DFT results

Task: estimate the r2SCAN result for ScCuSi (P63/mmc).
Answer: net spin moment 0.00 μB per atom

Q: What does r2SCAN give for NaAu2Sn (P63/mmc)?
A: The density is 10.48 g/cc, the cohesive energy (E_coh) is 3.05 eV per atom and the electronic density of states at the Fermi level N(EF) is 0.183 per eV per atom.

Q: What does r2SCAN give for CsNaMn4P4 (I4mm)?
A: The V/N is 23.1 Å3/atom.

Task: estimate the r2SCAN+rVV10 result for ZrBrCl (R3m).
Answer: net spin moment 0.00 μB per atom

Q: What does r2SCAN+rVV10 give for K2Zr(BO3)2 (R-3m)?
A: The net spin moment is 0.00 μB per atom.

Task: estimate the r2SCAN+rVV10 result for RbMn2PO (I4mm).
Answer: V/N 19.3 Å3/atom

Q: What does HSE06 give for ZrSe2S (P21/m)?
A: The formation energy from the elements is -1.30 eV per atom.

Q: What does r2SCAN+rVV10 give for CsRhSnO4 (Pmmn)?
A: The V/N is 16.7 Å3/atom.

Task: estimate the r2SCAN+U result for CaBiO2Cl (P21/m).
Answer: V/N 19.8 Å3/atom

Task: estimate the r2SCAN+U result for CoPO4·H2O (C2/c) (spin polarization neglected).
Answer: V/N 8.5 Å3/atom

Q: What does r2SCAN give for KSnCl3 (Pnma)?
A: The net spin moment is 0.00 μB per atom.

Task: estimate the r2SCAN result for NaBeBP2 (I-4m2).
Answer: ε∞ (r2SCAN) 8.46